CO2 adsorbate on a dried a-SiO2 slab with strained, exposed Si and 1.4 free OH groups/nm², coverage 0.69 per nm², reacted: 1 of its O on 1 Si, its C on 1 O, inserted into a surface bond, and in the surface 1 Si-O bond opened and 1 Si-O bond formed by HSE06-D3//r2SCAN+rVV10 (remark: the same calculation in r2SCAN+rVV10 missed its lab check; one small patch, and a learned potential made the glass; the surface is metastable, as it has a lower form; other products may be lower) -> ΔE_ads, reactive, from the gas phase (exothermic < 0) -1.04 eV
COS on the hydroxylated (-111) facet of monoclinic-phase HfO2 bearing both terminal (2.3 nm⁻²) and bridging (2.3 nm⁻²) OH, coverage 0.76 per nm², reacted: CHSO2 (with OH from the surface, on Hf) by rev-vdW-DF2//r2SCAN+rVV10 (remark: not checked against measurements; other products may be lower) -> ΔE_ads, reactive, from the gas phase (exothermic < 0) -0.62 eV
SiMeCl3 adsorbed on bare Si(100), with buckled dimers (p(2×2)), coverage 0.85 per nm², reacted: split into SiCH3Cl2 (on Si) and Cl (on Si), 1 Si-Cl bond opened by RPBE-D3//r2SCAN+rVV10 (remark: the same calculation in r2SCAN+rVV10 missed its lab check; other products may be lower) -> ΔE_ads, reactive, from the gas phase (exothermic < 0) -2.23 eV
(3-aminopropyl)triethoxysilane adsorbed on TiN(111), with a full layer of O in the places of the next N, and H on one O in three, coverage 0.62 per nm², reacted: SiC9H24NO3 (with H from the surface, unbound) by rev-vdW-DF2 (remark: not checked against measurements; an idealized termination; other products may be lower) -> ΔE_ads, reactive, from the gas phase (exothermic < 0) -1.89 eV
Cr(CO)6 adsorbed on bare Ru(0001), coverage 0.99 per nm², reacted: split into CrC4O4 (on Ru) and 2 × CO (on Ru), 2 Cr-C bonds opened by r2SCAN+rVV10 (remark: this method missed its lab check; other products may be lower) -> ΔE_ads, reactive, from the gas phase (exothermic < 0) -4.29 eV
Al(NMe2)3 adsorbed on hydroxylated anatase TiO2(001), with 4.7 terminal OH per nm², coverage 0.78 per nm², reacted: AlC6H20N3 (with H2 from the surface, on O) by ωB97M-V//r2SCAN+rVV10 (remark: not checked against measurements; the real surface's reconstruction is left out; counts from the monomer, though the vapour can be largely dimers; other products may be lower) -> ΔE_ads, reactive, from the gas phase (exothermic < 0) -3.48 eV
O3 adsorbed on germanium (100)-(2×1) with one OH and one H on every dimer, the OH groups lined up on the same side of the row, coverage 0.78 per nm², reacted: split into O (on Ge) and O2 (on Ge), 1 O-O bond opened by rev-vdW-DF2//r2SCAN+rVV10 (remark: not checked against measurements; other products may be lower) -> ΔE_ads, reactive, from the gas phase (exothermic < 0) -5.23 eV
HBr adsorbate on a fluorinated wurtzite-type ZnO(10-10) slab, 11.9 F atoms/nm², coverage 0.75 per nm², reacted: split into Br (on Zn) and H (on O), 1 Br-H bond opened by r2SCAN+rVV10 (remark: not checked against measurements; the surface is metastable, as it has a lower form; other products may be lower) -> ΔE_ads, reactive, from the gas phase (exothermic < 0) -1.52 eV
atomic N adsorbed on hydroxylated α-Al2O3(0001), with 15.3 bridging OH per nm², coverage 0.73 per nm², reacted: NH (with H from the surface, on O) by rev-vdW-DF2//r2SCAN+rVV10 (remark: not checked against measurements; other products may be lower) -> ΔE_ads, reactive, from the gas phase (exothermic < 0) -2.25 eV
AlMe2(OiPr) adsorbed on Si0.5Ge0.5(100)-(2×1), with one Cl on each dimer atom, coverage 0.82 per nm², reacted: split into AlC4H10OCl (with Cl from the surface, unbound) and CH3 (on Ge), 1 Al-C bond opened by HSE06-D3//r2SCAN+rVV10 (remark: not checked against measurements; one random arrangement of the alloy; counts from the monomer, though the vapour can be largely dimers; other products may be lower) -> ΔE_ads, reactive, from the gas phase (exothermic < 0) -1.59 eV